First-principles data

With HSE06@PBE, we obtain for an atomically thin sheet of BiSbSeTe2 (space group R3m) (2 layers) a calculated bandgap of 0.66 eV. With PBE+D3(BJ), we obtain for Hf3ZrS5Se3 (space group Pm) a calculated bandgap of 0.45 eV. With r²SCAN, we obtain for the point defect Ge_Sb (next to 4 In) in In4AlN2Sb3 (space group Cm) (1 in 9) (remark: doubtful: it includes the strain energy of another functional's geometry) a ΔE_sub of 0.29 eV. With r²SCAN, we obtain for Zn substituting for Sn in GaSn (space group I-4m2) (1 in 16) an average DOS within approximately ±0.4 eV of the Fermi level of 0.524 states/eV per atom.